DFT results

Nb_Si defect 0.5 Å beneath the Si/Ti-terminated (131) surface of C54 TiSi2, axes a < b < c
functional: r2SCAN+rVV10 on rescaled rev-vdW-DF2 geometries
remark: the same calculation in rev-vdW-DF2 missed its lab check on pure metals
E_sub (Nb replacing Si, solid Nb and Si as references): 0.27 eV
E_segr from a like site at 4.6 Å depth to this site (negative if exothermic): -1.21 eV

amorphous oxide of In and Zn in the atomic ratio 1:5, Zn atom (bonded to 4 O; 3.72 Å from the defect) at an O vacancy (charge 0; the missing O was bonded to 1 In and 3 Zn; nearest metals Zn at 1.7 Å, In at 1.8 Å, Zn at 2.1 Å, Zn at 2.2 Å and Zn at 3.2 Å)
functional: r2SCAN
remark: such values missed their lab check; a learned potential made the glass; includes a lasting rearrangement of the glass
⁶⁷Zn quadrupole coupling C_Q (eQV_zz/h): 20.8 MHz
quadrupolar asymmetry parameter η_Q: 0.37

amorphous InGaZnO_x (In/Ga/Zn molar ratio 1/1/2), Zn atom (bonded to 5 O; 3.00 Å from the defect) at interstitial H (charge -1; as H on metal; nearest metals Zn at 1.7 Å, Zn at 1.8 Å, Zn at 2.8 Å, Zn at 3.0 Å and In at 3.0 Å)
functional: r2SCAN
remark: such values missed their lab check; a learned potential made the glass; usually not the lowest form at this charge
⁶⁷Zn quadrupole coupling C_Q (eQV_zz/h): 15.1 MHz
quadrupolar asymmetry parameter η_Q: 0.88

amorphous InGaZnO_x (In/Ga/Zn molar ratio 3/2/1), O atom (bonded to 4 In; to 3 In without the defect; 2.92 Å from the defect) at an O vacancy (charge +2; the missing O was bonded to 2 In, 1 Ga and 1 Zn; nearest metals Ga at 2.0 Å, In at 2.1 Å, Zn at 2.2 Å, In at 2.2 Å and In at 3.4 Å)
functional: r2SCAN
remark: not checked against measurements; a learned potential made the glass; without the cell's charged background, about 0.2 eV higher per unit of positive charge; with the core hole its sign may differ
initial-state contribution to the O 1s binding energy shift from the average over O atoms in the defect-free film: 0.02 eV
initial-state O 1s core-level shift (CLS) from the same atom's binding energy in the pristine structure: 0.05 eV

α-quartz SiO2, nearest-neighbor Hf_Si–C_Si pair, in its lowest form at each charge
functional: HSE06
remark: not checked against measurements
P_min (q = 0), lowest principal value of the elastic dipole tensor P_ij (P > 0 for expansion): -7.4 eV
P_2 (q = 0), elastic dipole tensor eigenvalue with P_1 ≤ P_2 ≤ P_3 (positive for expansion): -2.2 eV
P_1 in the 0 charge state (elastic dipole principal values ordered P_1 ≥ P_2 ≥ P_3, positive for dilatation of the crystal): 5.9 eV

GaAs, Mn_Ga defect, charge 0, spin 2, about C3v symmetry
functional: r2SCAN on HSE06 geometries
integrated spin density summed over all As sites: -0.54 electrons
integrated spin density summed over all Ga sites: 0.11 electrons
integrated spin density summed over all Mn sites: 4.43 electrons

bare wurtzite ZnO(10-10), recoil ejection of Zn from the surface, kick 25° from the outward normal at a random open azimuth to the Zn atom, which has 3 Zn-O bonds to the surface and lies 0.34 Å below the highest atom, 1.34 nm² cell at 0 K
functional: r2SCAN
remark: on a coarse k-mesh that may miss the band edges
theoretical initial band gap of the slab (before the kick): 1.25 eV

Ta2N in P-31m, Ga migration by the vacancy mechanism, on Ta's site, paired with a vacancy of Ta, rich limits set by the pure elements or spontaneous vacancies, ignoring other compounds
functional: RPBE on r2SCAN geometries
remark: the same calculation in r2SCAN missed its lab check; diffusion in real samples may be far faster
activation energy of diffusion with equilibrium vacancies, Ta-rich: 5.26 eV
activation energy of diffusion with equilibrium vacancies, N-rich: 4.09 eV

amorphous InGaZnO_x (In/Ga/Zn molar ratio 3/1/1), O atom (bonded to 3 In and 1 Zn; 3.05 Å from the defect) at an O vacancy holding two H (charge +2; as one H on metal and a hydroxyl; the missing O was bonded to 1 In and 2 Ga; nearest metals Ga at 1.9 Å, Ga at 2.2 Å, In at 2.8 Å, In at 3.4 Å and In at 3.5 Å)
functional: LAK on r2SCAN geometries
remark: such values missed their lab check; a learned potential made the glass
¹⁷O quadrupolar coupling constant C_Q: 3.43 MHz

Mo(110) (clean surface), C atom (bonded to 2 H, N and C; C-N 1.46 Å, C-C 1.53 Å; one of 2 alike) of intact adsorbed Hf(NEt2)4, coverage 0.65 per nm²
functional: RPBE ΔSCF on r2SCAN+rVV10 geometries
remark: its lab check passed, but had no case like this; the hole is probably overscreened in this small cell; a charge-transfer final state, so the main line may lie higher
E_B(C 1s) (E_F = 0, calibrated to one experimental line): 286.17 eV

(110)-oriented silicon with hydrogen surface termination outside the reaction site, band of the symmetric Ga-Cl stretch of Cl bonded to Ga (mixed with the Si-Ga stretch of Ga bonded to two Cl and Si; motion of the slab's own bonds; one mode per cell) at the reacting site after the step GaCl3(g) → GaCl2* + Cl* (at two bonded surface atoms (bare Si and bare Si)), 1.3 nm² cell
functional: PBEsol
remark: the product may have lower forms
mean length of the bonds involved in the stretch: 2.143 Å

β-Ga2O3, vanadium atom occupying a Ga lattice site, charge 0, spin 1, on the Ga site with 6 O at a mean 2.00 Å, about Cs symmetry, nucleus: V with 6 O at 1.95 to 2.09 Å, part of the defect and with the most spin
functional: r2SCAN on HSE06 geometries
remark: not checked against measurements
⁵¹V quadrupolar coupling constant: 7.35 MHz

shorted FeCAP made of (001)-oriented Pca21 Hf0.5Zr0.5O2 and (111)-oriented, titanium-terminated TiN electrodes, 8 cation planes thick, ordered alloy, rock-salt TiN strained to fit the film, abrupt single-domain model, polarization counted from cubic fluorite, with 1/2 O added and 1/2 H added for each outermost cation at its top interface, polarized toward the top interface, at the interface that the polarization points toward
functional: r2SCAN+rVV10
remark: not checked against measurements; the film reconstructed here
maximum protrusion of film oxygen beyond the film's outermost cations: 1.57 Å

P on Si's site near the interface of SiO2 on Si0.75Ge0.25(001) strained to Si, 1.1 Å into the amorphous SiO2 from interface 1, at a site bonded to 4 O
functional: TASK
remark: one site in one model; the same calculation in HSE06 missed its lab check
+1/-1 trap level above the Si0.75Ge0.25 valence band edge: 0.69 eV

Ga vacancy decorated with H near the interface of an Al2SiO5 overlayer on GaN(0001), 3.5 Å into the GaN from interface 1, the Ga face, (0001), of GaN against Al2SiO5
functional: TASK
remark: one site in one model; a metastable level in HSE06; the defect moves or rebonds away from this site; includes a wider rearrangement of the stack; a broken-symmetry spin state; the same calculation in HSE06 missed its lab check
+2/+1 trap level above the GaN valence band edge: 1.90 eV

a shorted capacitor of polar (Pca21) Hf0.5Zr0.5O2 (001) between Ta-ended TaN(111) electrodes, 8 cation planes thick, ordered alloy, rock-salt TaN strained to fit the film, abrupt single-domain model, polarization counted from cubic fluorite, with 1/2 O removed for each outermost cation at its top interface, polarized away from the top interface, at the interface that the polarization points toward
functional: r2SCAN+rVV10
remark: not checked against measurements; an electrode reconstructed
number of contacts per unit area between film O and electrode Ta atoms: 10.1 per nm²
minimum d(O–Ta) across the interface (film O, electrode Ta): 2.00 Å
interatomic distance averaged over O(film)···Ta(electrode) contacts: 2.13 Å
number of contacts per unit area between film Zr and electrode Ta atoms: 15.1 per nm²
minimum d(Zr–Ta) across the interface (film Zr, electrode Ta): 2.91 Å
interatomic distance averaged over Zr(film)···Ta(electrode) contacts: 3.32 Å